First-principles data

With ωB97M-V//ωB97X-D3(BJ), we obtain for gaseous MoCl(OH) (name: chloro(hydroxo)molybdenum) a Mo 4d share of the orbital emptied by vertical ionization of 51 %, a Mo 5s share of the orbital emptied by vertical ionization of 26 %, a O 2p share of the orbital emptied by vertical ionization of 10 %, a Cl 3p share of the orbital emptied by vertical ionization of 6 %, a share of the orbital emptied by vertical ionization that lies outside the free atoms' occupied shells of 6 % and a root-mean-square radius of the orbital emptied by vertical ionization of 1.6 Å.